First-principles data

We ran DFT (r2SCAN) on I1 O4 Y3 (space group P4/mmm) and found that its mean atomic volume is 18.0 Å3/atom. We ran strained cells' levels (r2SCAN, without spin-orbit coupling) on SnGeSe2 (space group R3m) (temperature: 900, bands: hse06, carriers: holes, doping: 19) and found that its valence-band deformation potential is 3.8 eV. We ran DFT (r2SCAN) on Be2 C7 Ti6 (space group R-3m) and found that its net magnetic moment μ is 0.00 μB per atom. When Bi2 F4 Hg4 O4 Ta1 (space group P-1) is calculated with r2SCAN+rVV10, the shear modulus μ is 18 GPa and the Young's modulus E is 49 GPa. We ran DFT (r2SCAN) on the (111) surface of TlBaCu4Se4 (space group Cmmm) and found that its surface energy γ is 0.37 J/m². When Al2 La8 Lu1 O24 Sc5 (space group P-1) is calculated with hybrid DFT (HSE06), the calculated E_gap is 5.93 eV. We ran G0W0 from r2SCAN on Bi3 Ca1 O6 (space group R-3) and found that its G0W0 band narrowing at the Fermi level (r2SCAN starting point) is -6 %, its G0W0 occupied bandwidth (r2SCAN starting point) is 5.92 eV and its quasiparticle residue ZF at the Fermi surface in G₀W₀ starting from r2SCAN is 0.59. When Hf1 O2 (space group Pnma) is calculated with hybrid DFT (HSE06), the calculated E_gap is 6.44 eV. As measured, Hf1 O2 (phase not stated) has a band gap of 5.8 eV.